Simulation summary

compound  symmetry  system  functional  average nearest-neighbour interatomic distance [Å]  separation of the film's two opposite outermost atomic planes [Å]  minimum nearest-neighbour distance [Å]
Sc$_3$NiC$_4$  Immm  (100) facet, 6.8 Å slab  r²SCAN  1.821  5.253  1.338